Simulation summary

formula, space group, functional, remark, net spin moment [μ_B/atom]
monoclinic CoPd2ZrO6, No. 8, r²SCAN+U, -, 0.0
orthorhombic K2CuMn2(SH)S3, No. 39, r2SCAN meta-GGA, -, 0.0
orthorhombic RuIr11, No. 65, r2SCAN meta-GGA, -, 0.0
orthorhombic Bi2Te3 (bismuth telluride), No. 71, r²SCAN+rVV10, -, 0.0
orthorhombic Ba2HgF6, No. 64, r2SCAN meta-GGA, -, 0.0
frohbergite (iron ditelluride), -, r2SCAN meta-GGA, -, 0.0
monoclinic Zr2TiO6, No. 15, r2SCAN meta-GGA, -, 0.0
orthorhombic MnFeRu2, No. 40, DFT (PBEsol), -, 0.0
orthorhombic Bi2Al4O8(O2), No. 55, r²SCAN+rVV10, -, 0.0
monoclinic In2SnO5, No. 9, r²SCAN+rVV10, -, 0.0
tetragonal YVCo3, No. 129, r2SCAN meta-GGA, -, 0.9
tetragonal Na4CdNiO3, No. 123, r2SCAN meta-GGA, -, 0.0
orthorhombic Zr5B4, No. 71, r2SCAN meta-GGA, the magnetic order is undecided, 0.1
tetragonal RbBaNbO4, No. 129, r2SCAN meta-GGA, -, 0.0
orthorhombic TiTcO4, No. 65, r2SCAN meta-GGA, -, 0.0
BaLaMnF7, Pna21, r²SCAN+U, the magnetic order is undecided, 0.5
chalcopyrite zinc germanium phosphide, -, r²SCAN+rVV10, -, 0.0
hexagonal Zr7C2, No. 194, r2SCAN meta-GGA, -, 0.0
triclinic Y2NiSiO6, No. 2, r²SCAN+U, the magnetic order is undecided, 0.2
trigonal TaBe2C2, No. 164, r2SCAN meta-GGA, -, 0.0
tetragonal BaTa3GaN, No. 129, r2SCAN meta-GGA, -, 0.0
rhombohedral Ti4Nb2Mn6Ge, No. 166, r2SCAN meta-GGA, -, 0.2
trigonal Pr2PdGeRu2O12, No. 149, r²SCAN+rVV10, 4f moments left out, 0.0
trigonal Mg3SbAs, No. 156, HSE06+D3, -, 0.0